Computed values

1. HF attack on a Si(OH)3-OSiH3 cluster representing SiO2 with Si–O bond rupture in aqueous medium, extra explicit waters: 6, etchant: 1 M, mechanism: associative: ωB97M-V/SMD//B3LYP-D4 (remark: this method missed its lab check) electronic energy of the product complex relative to the separated reactants -59.5 kJ/mol